Calculations on H_i in amorphous InGaZnO4 generated with a cooling rate of 270 K/ps (168-atom supercell, sample 1, EF at the CBM, referenced to ½H2) with DD-PBE0 (remark: a learned potential made the glass; the activation energy is too high, to judge by measurements) yield an E_form,min + E_mig (long-range), charge +1 of 0.92 eV.
With DD-PBE0, we obtain for an O vacancy in amorphous In-Ga-Zn oxide (In:Ga:Zn = 1:4:1) (mean over samples, Fermi level at the conduction band minimum, against ½O2) (remark: a learned potential made the glass; not checked against measurements) an E_form,min + E_mig (long-range), charge +2 of 5.38 eV.
With HSE06 (relaxed in HSE06), we obtain for an O vacancy in amorphous In-Ga oxide (In:Ga = 1:2) (180-atom sample no. 3, Fermi level at the conduction band minimum, against ½O2) (remark: a learned potential made the glass; not checked against measurements) an E_form,min + E_mig (long-range), charge +2 of 3.72 eV.
Calculations on O vacancy in amorphous Ga–Zn–O with a cation ratio Ga:Zn of 1:2 (156-atom supercell, sample 7, EF at the CBM, referenced to ½O2) with hybrid DFT (HSE06) (remark: a learned potential made the glass; not checked against measurements; corrected for the glass's own relaxation) yield an E_form,min + E_mig (long-range), charge +2 of 4.55 eV.
Calculations on H at an interstitial site in amorphous In-Ga-Zn oxide (In:Ga:Zn = 1:2:1 at. ratio) (171-atom supercell, sample 8, EF at the CBM, referenced to ½H2) with hybrid DFT (HSE06) (remark: a learned potential made the glass; the activation energy is too high, to judge by measurements) yield an E_form,min + E_mig (long-range), charge +1 of 0.61 eV.
Calculations on interstitial H in amorphous Ga-Zn oxide (Ga:Zn = 1:1) (162-atom sample no. 6, Fermi level at the conduction band minimum, against ½H2) with DFT (r2SCAN) (remark: a learned potential made the glass; the activation energy is too high, to judge by measurements) yield an E_form,min + E_mig (long-range), charge +1 of 0.63 eV.
Calculations on O vacancy in amorphous In–Zn–O with a cation ratio In:Zn of 2:1 (168-atom supercell, sample 3, EF at the CBM, referenced to ½O2) with DFT (r2SCAN) (remark: a learned potential made the glass; not checked against measurements; corrected for the glass's own relaxation; a lower path may be missing) yield an E_form,min + E_mig (long-range), charge +2 of 2.29 eV.
With DFT (r2SCAN), we obtain for H interstitial in amorphous In-Zn-O (In:Zn = 5:1) (averaged over samples, EF at the CBM, relative to ½H2) (remark: a learned potential made the glass; the activation energy is too high, to judge by measurements) an E_form,min + E_mig (long-range), charge +1 of -0.48 eV.